TiLa₃O₄Cl₅ (Pnma), ε_biax = -1% in the (100) plane by DD-r2SCANH+SOC → theoretical energy gap 5.95 eV
ordered Sn₀.₅₆₂₅Si₀.₄₃₇₅ (P3m1) by SCAN → density of states within about 0.4 eV of the Fermi energy 0.161 states/eV per atom
Fe3B (Pnma), -1% biaxial strain in the (010) plane by DFT-PBEsol → longest Fe bond length in the first coordination shell 2.092 angstrom, strain along the (010) plane normal 0.935 %
TaPb₂ScO₆ (P4/mmm), under 8 GPa pressure by DFT (r2SCAN) → volume change -4.091 %